Simulation summary

(0001) surface of β-Si$_3$N$_4$ covered with NH$_2$ (6.0 nm⁻²) and NH (6.0 nm⁻²), reaction N-SiH2I* + H → N-SiH2* + HI (ligand's removal by a hydrogen atom; following N-H* + SiH2I2 → N-SiH2I* + HI; the grafted Si is bonded to one NH of the surface), 1.50 nm² cell by r2SCAN+rVV10 -> Δμ$_z$ per cell (z outward, surface after the step minus surface before, any gaseous product removed) 0.15 e Å
dimerized Si(100)-(2×1) with one terminal Si-H bond per dimer atom, etch step (*Si)2(*SiH)SiH + HCl(g) → (*Si)(*SiH)SiHCl + *SiH (HCl breaking the Si-Si back bond; biaxially strained by +2%), 1.23 nm² cell by r2SCAN+rVV10 -> change in outward dipole moment per cell from the initial surface to the transition state -0.22 e Å, TS Hirshfeld charge (reacting Cl atom) -0.22 e, TS Hirshfeld charge (reacting H atom) -0.04 e, change in outward dipole moment per cell from the initial surface to the adsorbed products -0.15 e Å
α-cristobalite SiO2(101) with 4.9 single silanols per nm², etch step (*O)3SiF + SF4(g) → (*O)2SiF2 + *OSF3 (SF4 breaking the Si-O back bond), 1.63 nm² cell by r2SCAN+rVV10 -> change in outward dipole moment per cell from the initial surface to the adsorbed products -0.12 e Å